DFT results

Compound	Space group	System	Theory	Calculated band gap [eV]
Au₂ZnSnS₄	I-42m	keeping the Ag₂ZnSnS₄ lattice	DFT-PBEsol	0.00